Computed values

compound; method; elastic constant C44 [GPa]; Voigt-Reuss-Hill Poisson ratio ν_VRH; longitudinal sound velocity v_l (polycrystalline) [km s⁻¹]; aggregate shear-wave velocity V_S [km s⁻¹]; elastic Debye temperature θ_D [K]; measured
bcc tantalum; DFT (PBE); 76.36; 0.350; 4.153; 1.994; 253.4; C44 81.8 GPa (single crystal, 298 K), Poisson's ratio 0.342 (fiber), longitudinal speed of sound 4.1 km/s (polycrystal, 293 K), transverse speed of sound 2.09 km/s, Debye temperature 240 K (bcc)